Calculated properties

According to RPBE+D4, Ti diffusion along the coincidence interface of Ru(0001) with two sheets of graphene (supercell with 13:16 surface unit cells, rotation angle 13.9°, in-plane strains in graphene of -1% and -1%) (remark: the same calculation in r2SCAN missed its lab check; an idealized interface; its electronic state is unsure; its dispersion energy is unsure) has a migration barrier of the pair of substitutional Ti and a vacancy on Ru sites (along [2-1-10]) of 1.78 eV and a migration barrier of the pair of substitutional Ti and a vacancy on Ru sites (along [01-10]) of 1.78 eV.